Simulation summary

compound, symmetry, method, calculated band-gap energy [eV]
SnSi5, C2/m, HSE06 hybrid DFT, 0.9